We ran rev-vdW-DF2 on the reaction HCOOH* → COOH* + H* on Ru(0001) precovered with 1.3 COD per nm² (1.59 nm² cell, cod: 1,5-cyclooctadiene) (remark: this method missed its lab check on clean surfaces' barriers) and found that its energy barrier for the surface reaction from the adsorbed initial state is 0.22 eV and its E_TS − E(separately adsorbed products) is 1.20 eV.
We ran r2SCAN+rVV10 on a tetragonal KNbO₃(001) film (space group P4mm) between two short-circuited NbO₂-terminated SrNbO₃(001) electrodes (17 cation planes thick, ending in KO, cubic perovskite SrNbO3 strained to fit the film, started as one domain, polarity named as it started, at the interface that the polarization points away from) (remark: not checked against measurements; the film split into two opposed domains, so its polarization and field are only means) and found that its density of atomic contacts across the interface between film-side K and electrode-side Nb is 25.4 per nm², its min. contact length (film K to electrode Nb) is 3.47 Å, its mean contact distance between the film's potassium and the electrode's niobium atoms is 3.47 Å, its density of atomic contacts across the interface between film-side K and electrode-side Sr is 6.3 per nm², its min. contact length (film K to electrode Sr) is 4.05 Å and its mean contact distance between the film's potassium and the electrode's strontium atoms is 4.05 Å.